{"formula": "F-decorated (10-12)[1-210] symmetric tilt grain boundary in hcp Ru", "case": "1.46 solutes per nm² of boundary", "xc": "r2SCAN meta-GGA", "remark": "this method missed its lab check", "segregation energy at the most stable site, relative to the most stable site in bulk Ru (negative = bound) [eV]": -1.14}